{"formula": "BaLa2In2S7", "sg": "Pbam", "xc": "r2SCAN", "electronic permittivity": 6.36, "ionic permittivity": 17.5, "refractive index": 2.52, "birefringence": 0.029, "reflectance below the gap": 0.187, "electronic polarisability [Å³ per formula unit]": 45.7}